Calculated properties

Cl4CuIn (space group No. 82); PBEsol (remark: doubtful); static εr: 6.1
K2Rh2SeS3 (space group Cm); PBEsol (remark: doubtful); static εr: 12.3
Zn3CdHg2S6 (space group P1); PBEsol (remark: doubtful); static εr: 11.9
CdMg2S3SeZn (space group No. 38); PBEsol; static εr: 8.3
Cd4SeS3 (space group P-43m); PBEsol (remark: doubtful); static εr: 10.8
InN2Sc (space group No. 156); PBEsol (remark: doubtful); static εr: 13.9
InLiMgO3 (space group No. 44); PBEsol; static εr: 15.8
Cs4Mg2Cd2SbAs3 (space group Fmm2); PBEsol (remark: doubtful); static εr: 14.9
Al3Au4Ti4Tl (space group No. 215); PBEsol (remark: doubtful); static εr: 30.5
Ge2SiN4 (space group R3m); PBEsol; static εr: 15.0
Cl6HgInTl (space group No. 149); PBEsol; static εr: 11.3
Sr2AsBr (space group I41/amd); SOGGA (remark: doubtful); static εr: 13.5
Sr2SiO4 (space group Fddd); PBEsol; static εr: 8.6
Cl4HNa5 (space group No. 166); PBEsol; static εr: 7.8
RbKN6 (space group I422); PBEsol; static εr: 6.1
Ge4N8SiSn (space group No. 160); PBEsol; static εr: 16.7
As3Be2PSn2 (space group No. 5); PBEsol (remark: doubtful); static εr: 14.9
Ge3N8Si3 (space group No. 9); PBEsol; static εr: 9.1
BeSeTeZn (space group No. 156); PBEsol; static εr: 9.4
Bi3Cs3S3Se2Te (space group No. 8); PBEsol (remark: doubtful); static εr: 33.9
Rb5CuSb2 (space group R-3m); PBEsol (remark: doubtful); static εr: 14.6
AcBrO (space group No. 129); PBEsol; static εr: 13.5
Au3C6Li2Na (space group No. 155); PBEsol; static εr: 8.0
CdO7V2Zn (space group No. 5); PBEsol; static εr: 23.3